First-principles data

rev-vdW-DF2 predicts that the reaction CuI* + Al* → AlI* + Cu* on Al/Cu-terminated η2-CuAl(001) (axes b < c < a) has a breaking Cu-I bond distance at the TS of 3.56 angstrom, an I-Al bond length in the transition state (forming bond) of 3.33 angstrom, an abs(ν_imag) at the TS, rigid slab of 34 cm^-1, a q_Bader(ads) at the TS of -0.97 e and a ΔZPE‡ (forward) of -0.01 eV.